Simulation summary

Ni2 O7 Ti2 (C2/m, monoclinic) was studied in r2SCAN, where its maximum local spin moment equals 1.960 μB.

Within SevenNet-l3i5 (machine-learned potential), As1 In4 P2 Sb1 (Pmm2, orthorhombic) is found to have a softest optical mode frequency at q = 0 (negative if unstable) of 47.94 cm⁻¹.

Within HSE06, rhombohedral BiFeO3 (R3c) (at 5 GPa) is found to have a calculated band gap of 3.28 eV.

Fe2 P1 Si1 (Pmc2_1, orthorhombic) (spins antiparallel between neighbouring (100) planes) was studied in PBE, where its magnetic moment per atom equals 0.00 Bohr magnetons per atom.

Ni3 Pt1 Si4 (Pm, monoclinic) was studied in PBEsol, where its density equals 7.953 g/cm3, its average nearest-neighbor distance equals 2.301 angstrom, its lattice parameter along the a axis equals 5.249 angstrom, its lattice constant b equals 3.386 angstrom, its lattice parameter c equals 5.680 angstrom and its conventional-cell β equals 90.25 °.

Na2Se (P63/mmc) (on the lattice of Na2S) was studied in PBE, where its bulk elastic modulus equals 40 GPa.

Al1 Ga1 In2 Sb4 (R3m, rhombohedral) was studied in PET-OMat-S (machine-learned potential), where its bulk elastic modulus equals 42 GPa.

Within PBE+D3(BJ), Mg1 O2 Zn1 (I-42d, tetragonal) is found to have a bulk elastic modulus of 135 GPa.